Crystal & Symmetry & Functional & Result \\
\hline
RbFeF$_3$ & P$\bar{1}$ & r2SCAN+U & calculated least direct gap 3.09 eV \\
MoS$_2$Cl$_3$ & Immm & DFT-PBE & calculated least direct gap 1.29 eV \\
TaOsIrSi & C2/m & DFT-r2SCAN & volume 15 Å³/atom \\
Hg$_4$CdO$_4$ & C2/m & r2SCAN+rVV10 & volume 17 Å³/atom \\